Computed values

## a-InGaZnO4 with interstitial O, at a site where it rests at charge 0 as a peroxide ion, with O bonded to Zn at 1.97 Å, Zn at 2.02 Å, In at 2.52 Å, and O bonded to Ga at 1.92 Å, In at 2.23 Å
HISS results
remark: a learned potential made the glass; not checked against measurements, and a related check on crystals missed; a single hole may be bound too weakly; one site in one model; a lower form of another sort isn't counted
transition level below conduction band (0/-1): 0.67 eV
transition level below conduction band (-1/-2): 1.78 eV
transition level above valence band (0/-1): 2.76 eV
transition level above valence band (-1/-2): 1.65 eV